Calculated properties

At the HSE level, H in an interstitial position neighboring substitutional Ag in Si (in its lowest form at each charge) (remark: the spin is unsure; it may have changed its form) shows an ε(+1/0) − E_VBM at -2% (001) biaxial strain, lowest-energy orientation of 0.254 eV and an ε(+1/0) − E_VBM at +2% (001) biaxial strain, lowest-energy orientation of 0.173 eV.

According to HSE, As on B's site next to Si on B's site in cubic BAs (F-43m) (in its lowest form at each charge) (remark: the pair may not be bound; it may have changed its form; not checked against measurements) has an ε(+1/0) − E_VBM at -2% (001) biaxial strain, lowest-energy orientation of 1.166 eV, an ε(+1/0) − E_VBM at +2% (001) biaxial strain, lowest-energy orientation of 1.215 eV and a thermodynamic transition level (+1/0) relative to the valence band maximum, uniaxial stress along [110] giving +1% strain, energetically preferred orientation of 1.394 eV.

At the HSE level, Be on Al's site next to a vacancy of As in zinc-blende AlAs (F-43m) (in its lowest form at each charge) (remark: it may have changed its form; not checked against measurements) shows an ε(+2/0) − E_VBM at -2% (001) biaxial strain, lowest-energy orientation of 0.427 eV and a thermodynamic transition level (+2/0) relative to the valence band maximum, uniaxial stress along [110] giving -1% strain, energetically preferred orientation of 0.551 eV.